DFT results

We ran HSE06+D3 on CdSiN2 [Pna21] and found that its formation energy per atom is -0.72 eV atom⁻¹.
We ran r²SCAN on Zr2TaSn2C2 [P-3m1] and found that its net magnetic moment μ is 0.00 μ_B/atom.
When Th3MnSi5 [P-62m] is calculated with r²SCAN, the shear modulus G is 42 GPa and the tensile modulus is 111 GPa.
We ran r²SCAN on Ba2FeO4 [I4/mmm] and found that its volume is 14.9 Å³ per atom.
We ran optB86b-vdW on SrPbSIF [P4/nmm] and found that its ρ is 5.56 g cm⁻³ and its ΔE vs. competing phases is 43 meV per atom.
When Be4CrN4 [P63mc] is calculated with r²SCAN, the net magnetic moment μ is 0.00 μ_B/atom.
We ran r²SCAN on Ba24LaO25 [C2] and found that its volume is 21.8 Å³ per atom.
We ran r²SCAN on Ba3Sr4Ge13 [P21/m] and found that its formation energy per atom is -0.59 eV atom⁻¹.
When the (112) facet of Na3AuO2 [Ibam] is calculated with r²SCAN, the IP is 3.33 eV.
We ran HSE06, as a correction to r2SCAN on the (0001) facet of Ga2Al2Ge4TeSe3 [R3m] (against: TiO2) (remark: from the mean of two unlike faces) and found that its ionization energy (HSE06) is 4.87 eV and its electron affinity χ calculated with HSE06 is 3.73 eV.
When CsPd4Te2 [Cmmm] is calculated with r²SCAN, the shear modulus G is 16 GPa and the tensile modulus is 41 GPa.
We ran r2SCAN+rVV10 on Pb4Sn11MoTe16 [I4/mmm] (remark: the magnetic order is undecided) and found that its highest magnetic moment on any atom is 2.85 μ_B, its magnetization is 0.04 T and its absolute DOS spin polarization at EF is 89 %.
When the (010) surface of BeZnGa2As2Te2 [P2221] is calculated with r²SCAN, the specific surface energy is 0.61 J/m2.
We ran LDA on ReGe2 [C2/m] and found that its volume is 15.5 Å³ per atom.
We ran r²SCAN on UNTe [P4/nmm] and found that its shear modulus G is 28 GPa and its tensile modulus is 68 GPa.
When Bi3Ni3O11 [Pn-3] is calculated with r²SCAN, the formation energy per atom is -1.06 eV atom⁻¹.
When Sn4Se9 [P-3m1] is calculated with r2SCAN+rVV10, the calculated VBM–CBM gap is 0.00 eV.
When the (001) facet of LiBaSrMg2AlN4 [P21/m] is calculated with r²SCAN, the specific surface energy is 0.83 J/m2.
When CuPt3O4 [Pmmm] is calculated with r²SCAN, the volume is 12.4 Å³ per atom.
We ran r2SCAN+rVV10, for its lowest face on Hf4Nb8TlSi12Sb8Te4 [Cmmm] and found that its surface energy is 0.28 J/m2 and its work function Φ is 3.33 eV.
We ran r²SCAN on Re3Co [P63/mmc] and found that its formation energy per atom is -0.01 eV atom⁻¹.
When the (0001) facet of NaBeSb [P63/mmc] (alternate slab termination) is calculated with r2SCAN+rVV10 (remark: may be polar), the specific surface energy is 0.92 J/m2.
When the (100) facet of cubic magnesium peroxide is calculated with r²SCAN, the specific surface energy is 1.04 J/m2.
When the (20-21) facet of Lu2RuAl3 [P63/mmc] is calculated with r²SCAN, the specific surface energy is 1.71 J/m2.
When CuAu8As [P-31m] is calculated with PBEsol, the ρ is 15.73 g cm⁻³ and the DOS at EF is 0.47 per eV per atom.
We ran r²SCAN on PbTi7Sn8F48 [Fm-3m] and found that its formation energy per atom is -3.04 eV atom⁻¹.
We ran HSE06 on RbSc3Ta2W2O16 [C2/m] and found that its volume is 16.0 Å³ per atom.
When Mn4FeCr7N12 [P4mm] is calculated with HSE06, the calculated VBM–CBM gap is 0.00 eV.
When Ho4Si3B8 [P4/mbm] is calculated with r²SCAN, the shear modulus G is 72 GPa and the tensile modulus is 180 GPa.
When Nb4CuGe3 [I4/mcm] is calculated with r²SCAN, the shear modulus G is 89 GPa and the tensile modulus is 230 GPa.
When the (010) facet of Zn2SnGeN4 [Pmn21] is calculated with r2SCAN+rVV10, the specific surface energy is 1.33 J/m2.
We ran r²SCAN on the (10-11) facet of Sc2Co3Ga [P63/mmc] and found that its specific surface energy is 1.98 J/m2.